Simulation summary

Si–O bond cleavage in Si(OH)F2-OSi(OH)3 (SiO2 cluster model) by HF with H3PO4 in aqueous solution, microsolvated by 3 additional H2O, c(preassociated etchant) = 1 mol/L, associative path by r2SCAN-D4/SMD//B3LYP-D4 (remark: this method missed its lab check; the change with temperature is unreliable) => log10 of the Eyring rate per bond in s⁻¹ (80 °C, 1 mol/L of preassociated etchant) 7.1, log10 of the Eyring rate per bond in s⁻¹ (160 °C, 1 mol/L of preassociated etchant) 6.0
Si–C cleavage reaction of SiF3-CH2Si(OH)3 (a cluster modeling SiC or SiCO) with HF in water, with 3 extra explicit water molecules and 1 M etchant, via an associative route by r2SCAN-D4/SMD//B3LYP-D4 (remark: this method missed its lab check) => Gibbs energy of the reactant complex relative to the separated reactants (25 °C) 14.9 kJ/mol, Gibbs energy of the first transition state relative to the separated reactants (Si-F forms and H transfer, 25 °C) 27.2 kJ/mol, Gibbs energy of the intermediate relative to the separated reactants (adduct, 25 °C) 8.3 kJ/mol, Gibbs energy of the second transition state relative to the separated reactants (Si-O forms, Si-C breaks and H transfer, 25 °C) 118.0 kJ/mol, Gibbs energy of the product complex relative to the separated reactants (25 °C) -86.0 kJ/mol
alpha-alumina (#167), Bi dopant on an Al site, overall spin moment 0 μB when the defect charge is +2, 1 μB when it is +1 by HSE06 hybrid DFT => transition level above valence band (+2/+1) 2.53 eV, transition level below conduction band (+2/+1) 5.59 eV
diamond cubic Si (Fd-3m), Pt on Si's site next to Sb on Si's site, net spin 1 μB at charge 0 and 0 μB at charge -1 by HSE06 hybrid DFT (remark: the spin is unsure; such values missed their lab check) => relaxation energy (charge 0, from the geometry of charge -1) 0.20 eV, Huang Rhys factor (charge 0, from the geometry of charge -1) 23, effective phonon energy (charge 0, along the 0/-1 configuration coordinate) 9 meV, relaxation energy (charge -1, from the geometry of charge 0) 0.19 eV, Huang Rhys factor (charge -1, from the geometry of charge 0) 15, effective phonon energy (charge -1, along the 0/-1 configuration coordinate) 12 meV